{"compound": "the aqueous equilibrium [Fe(H2O)6]³⁺ + H2NSO3⁻ ⇌ [Fe(H2NSO3)(H2O)5]²⁺ + H2O", "system": "ligand, in any protonation state: sulfamate", "method": "ωB97M-V/SMD//B3LYP-D4 with no outer waters", "remark": "this method missed its lab check; the method's mean absolute error on like measurements is 8.1 log units", "binding constant expressed as log10 K at 25 °C": 5.2, "standard free energy of reaction (ΔG°_r, 25 °C) [kJ/mol]": -29.4}
{"compound": "ligand-exchange equilibrium [Ru(H2O)6]³⁺ + C6H4NO2⁻ ⇄ [Ru(C6H4NO2)(H2O)4]²⁺ + 2 H2O in aqueous medium", "system": "ligand, in any protonation state: picolinate", "method": "r2SCAN-D4/SMD//B3LYP-D4 with no outer waters", "remark": "the same calculation in ωB97M-V/SMD missed its lab check; the method's mean absolute error on like measurements is 8.8 log units", "binding constant expressed as log10 K at 25 °C": 30.7}
{"compound": "aqueous-phase ligand exchange [Ba(H2O)9]²⁺ + C6H5O7³⁻ → [Ba(C6H5O7)(H2O)5]⁻ + 4 H2O", "system": "ligand, in any protonation state: citrate", "method": "r2SCAN-D4/SMD//B3LYP-D4 with no outer waters", "remark": "the same calculation in ωB97M-V/SMD missed its lab check; the method's mean absolute error on like measurements is 8.8 log units", "binding constant expressed as log10 K at 25 °C": 11.2}
{"compound": "displacement of H2O from neutral [SnF4(H2O)2] by F⁻ in water to give the [SnF5(H2O)]⁻ anion", "method": "LC-ωPBE-D3(BJ)/SMD//B3LYP-D4 with no outer waters", "remark": "the same calculation in ωB97M-V/SMD missed its lab check; the method's mean absolute error on like measurements is 8.8 log units", "binding constant expressed as log10 K at 25 °C": 20.2}
{"compound": "reaction [Cu(H2O)4]⁺ + C2H3N3 ⇌ [Cu(C2H3N3)(H2O)2]⁺ + 2 H2O in water", "system": "ligand, in any protonation state: 1,2,4-triazole", "method": "ωB97M-V/SMD//B3LYP-D4 with 12 explicit outer waters", "remark": "this method missed its lab check; the method's mean absolute error on like measurements is 1.8 log units; a structure keeps a stray imaginary mode", "binding constant expressed as log10 K at 25 °C": 3.8, "standard free energy of reaction (ΔG°_r, 25 °C) [kJ/mol]": -21.6}
{"compound": "the aqueous equilibrium [Ga(H2O)6]³⁺ + C4H5NO4²⁻ ⇌ [Ga(C4H5NO4)(H2O)3]⁺ + 3 H2O", "system": "ligand, in any protonation state: iminodiacetate", "method": "DLPNO-CCSD(T)/CBS//B3LYP-D4 plus ωB97M-V/SMD solvation with no outer waters", "remark": "the same calculation in ωB97M-V/SMD missed its lab check; the method's mean absolute error on like measurements is 9.5 log units", "binding constant expressed as log10 K at 25 °C": 38.1}
{"compound": "NH3 binding to [Co(H2O)6]²⁺ in water (giving [Co(NH3)(H2O)5]²⁺ + H2O)", "method": "r2SCAN-D4/SMD//B3LYP-D4 with 12 explicit outer waters", "remark": "the same calculation in ωB97M-V/SMD missed its lab check; the method's mean absolute error on like measurements is 1.9 log units", "binding constant expressed as log10 K at 25 °C": 5.1}
{"compound": "the aqueous equilibrium [Zn(H2O)6]²⁺ + C3H3N2⁻ ⇌ [Zn(C3H4N2)(OH)(H2O)3]⁺ + 2 H2O", "system": "ligand, in any protonation state: imidazole", "method": "ωB97M-V/SMD//B3LYP-D4 with 12 explicit outer waters", "remark": "this method missed its lab check; the method's mean absolute error on like measurements is 1.8 log units", "binding constant expressed as log10 K at 25 °C": 11.7, "standard free energy of reaction (ΔG°_r, 25 °C) [kJ/mol]": -66.5}
{"compound": "reaction [Cu(H2O)4]⁺ + C7H5N2⁻ ⇌ [Cu(C7H6N2)(OH)] + 3 H2O in aqueous solution", "system": "ligand, in any protonation state: benzimidazole", "method": "ωB97M-V/SMD//B3LYP-D4 with 12 explicit outer waters", "remark": "this method missed its lab check; the method's mean absolute error on like measurements is 1.8 log units", "binding constant expressed as log10 K at 25 °C": 8.4, "standard free energy of reaction (ΔG°_r, 25 °C) [kJ/mol]": -47.9}
{"compound": "reaction [Ag(H2O)4]⁺ + CN⁻ ⇌ [Ag(CN)(H2O)] + 3 H2O in aqueous solution", "system": "ligand, in any protonation state: cyanide", "method": "ωB97M-V/SMD//B3LYP-D4 with 12 explicit outer waters", "remark": "this method missed its lab check; the method's mean absolute error on like measurements is 1.8 log units", "binding constant expressed as log10 K at 25 °C": 10.3, "standard free energy of reaction (ΔG°_r, 25 °C) [kJ/mol]": -59.0}
{"compound": "the aqueous equilibrium [Zn(H2O)6]²⁺ + H2PO4⁻ ⇌ [Zn(H2PO4)(H2O)5]⁺ + H2O", "system": "ligand, in any protonation state: phosphate", "method": "PBE0-D3(BJ)/SMD//B3LYP-D4 with no outer waters", "remark": "the same calculation in ωB97M-V/SMD missed its lab check; the method's mean absolute error on like measurements is 8.8 log units", "binding constant expressed as log10 K at 25 °C": 5.4}
{"compound": "[Bi(H2O)8]^3+ + C3H4N2 <=> [Bi(C3H4N2)(H2O)7]^3+ + H2O (aqueous)", "system": "ligand, in any protonation state: imidazole", "method": "LC-ωPBE-D3(BJ)/SMD//B3LYP-D4 with no outer waters", "remark": "the same calculation in ωB97M-V/SMD missed its lab check; the method's mean absolute error on like measurements is 8.8 log units", "binding constant expressed as log10 K at 25 °C": 4.6}